Computed values

1. tetragonal AlGa₂As₃ (space group I4̄m2), ε_biax = +2.4% in the (001) plane: GW (G0W0 from PBE) computed minimum direct band gap 1.309 eV
2. 33R-SiC, at 12 GPa: r²SCAN+D3(BJ) computed minimum direct band gap 3.602 eV [measured: SiC (3C, F-43m) at ambient pressure: smallest direct gap = 6.0 eV (298 K)]
3. monoclinic CdSr₂Ba₃O₆ (space group C2): HSE computed minimum direct band gap 3.859 eV
4. Sn5S2SeTe2 (space group I4mm), at 2 GPa: HSE03 (remark: doubtful: the gap is so narrow that the bands may be crossed or inverted) computed minimum direct band gap 0.263 eV